DFT results

Task: estimate the r2SCAN+rVV10 with HSE06 band edges result for PbI2 on BiOBr.
Answer: electron barrier from the lower sheet into the upper 0.601 eV